Calculated properties

formula & case & theory & remark & shortest bond from adsorbate Zn to surface Co [angstrom] & shortest bond from adsorbate C to surface Co [angstrom] & largest change in Zn-C bond length on adsorption [angstrom] & largest change in C-H bond length on adsorption [angstrom] \\
\hline
ZnMe2 adsorbed on bare Co(0001) & coverage 1.19 per nm², intact & r2SCAN+rVV10 & at best metastable, as a reacted form is lower in r2SCAN+rVV10 & 2.51 & 2.07 & 0.249 & 0.025 \\